Calculated properties

We ran HSE06 on Mo_{W} in MnWN2 (No. 194) (1 in every 8 substituted) and found that its density of states within about 0.4 eV of the Fermi level is 0.124 states/eV per atom, its spin polarisation near the Fermi level is 10.08 %, its net spin moment of the cell is 39.74 μB and its largest spin moment on one atom is 4.088 μB. We ran r²SCAN on a (101)-oriented surface of La2Cu2Ga (No. 127) (t_film = 5.2 Å) and found that its mean distance to the nearest neighbour is 2.661 Å, its distance between the film's outermost nuclei is 4.049 Å and its shortest distance between two atoms is 2.412 Å. We ran r2SCAN+D3(BJ) on a neutral P-on-As antisite in B3PAsSb (Cm) (36-atom cell, from the pure elements) (remark: doubtful: it includes the strain energy of another functional's geometry) and found that its defect formation energy is -0.57 eV. We ran HSE06 on Cl_{O} (site 2 of 3) in BaNbP2O8 (No. 12) (1 in every 24 substituted) and found that its substitution energy is 3.68 eV. We ran PBEsol on MgPd2Au5 (No. 55) and found that its density of states within about 0.4 eV of the Fermi level is 0.284 states/eV per atom. When a (11-20) film of Ti2SnN (about 8 Å thick (on the ordered crystal's own axes), with Si for the outermost Sn) is calculated with PBEsol, the density of states within about 0.2 eV of the Fermi level is 0.629 states/eV per atom, the spin polarisation near the Fermi level is -3.18 % and the largest spin moment on one atom is 0.074 μB. We ran r²SCAN on Zr7TiCo2Ag6 (No. 107) (remark: doubtful) and found that its volume is 18.6 Å³ per atom. We ran PBEsol on a neutral H interstitial in CsClF6 (R-3) (24-atom cell, from the pure elements) and found that its defect formation energy is -1.90 eV. We ran r²SCAN on the (010) surface of Sc5SnTe5 (C2/m) (8.7 Å film) and found that its mean distance to the nearest neighbour is 2.860 Å, its distance between the film's outermost nuclei is 6.817 Å and its shortest distance between two atoms is 2.764 Å. When a (100)-oriented surface of SrTe2 (No. 140) (t_film = 3.5 Å) is calculated with mBEEF, the theoretical smallest direct gap is 1.253 eV. When a (11-20)-oriented surface of BaTlAs (No. 156) (t_film = 11.5 Å) is calculated with r2SCAN+D4, the theoretical smallest direct gap is 1.006 eV. We ran WC on a (100)-oriented surface of Pb2SeTe (No. 31) (t_film = 6.8 Å) and found that its ionization potential is 4.61 eV. When a (11-20)-oriented surface of PtPd (No. 187) (t_film = 9.5 Å) is calculated with HSE12 (remark: doubtful), the density of states within about 0.2 eV of the Fermi level is 0.942 states/eV per atom. When Se_{O} (site 1 of 3) in BiBO3 (No. 14) (1 in every 24 substituted) is calculated with LDA (remark: doubtful: it includes the strain energy of another functional's geometry), the substitution energy is 4.75 eV. We ran r²SCAN on ScIn2Te4 (No. 74) and found that its lattice constant a is 8.612 Å, its lattice constant b is 8.740 Å, its lattice constant c is 12.55 Å, its density is 5.519 g/cm³, its mean distance to the nearest neighbour is 2.893 Å and its mean distance from In to its 4 nearest neighbours is 2.937 Å. We ran optB88-vdW on a (110)-oriented surface of LiZrRhSn (No. 216) (t_film = 9.0 Å) (remark: doubtful: it includes the strain energy of another functional's geometry) and found that its surface energy is 1.59 J/m². We ran HSE06 on the (110) surface of Sr2Zr3O8 (C2/m) (11.2 Å film) and found that its surface energy is 0.99 J/m². When a (100)-oriented surface of RuCo2CuAl4 (No. 139) (t_film = 7.9 Å) is calculated with PBEsol, the surface energy is 2.26 J/m². We ran optB88-vdW on Sn_{Sb} in Ca2BiSbO6 (No. 148) (1 in every 4 substituted) (remark: doubtful: it includes the strain energy of another functional's geometry) and found that its substitution energy is 0.77 eV. When Ag substituting for Pb in Y2Au2Pb (P42/mnm) (1 in 8) is calculated with r²SCAN, the density of states within about 0.4 eV of the Fermi level is 0.490 states/eV per atom. We ran r²SCAN on Se_{Cl} in K2MnCl6 (No. 225) (1 in every 24 substituted) and found that its substitution energy is 2.62 eV. When Mg6Pt8ZnCd (Cmmm) is calculated with r²SCAN, the volume is 15.5 Å³ per atom. When neutral N_{i} in Co2Sb3 (No. 167) (Co-rich case, periodic cell with 30 atoms) is calculated with PET-OMat-S (machine-learned potential), the defect formation energy is 1.43 eV. When AuGaS2 (No. 9) is calculated with rev-vdW-DF2 (remark: doubtful: it includes the strain energy of another functional's geometry), the energy of formation is -0.48 eV per atom.